Simulation summary

| crystal | space group | theory | min. optical phonon freq. at Γ (imag. as negative) [cm^-1] |
|---|---|---|---|
| WCo2GeSi2 | P4mm | DFT (PBEsol) | 82.30 |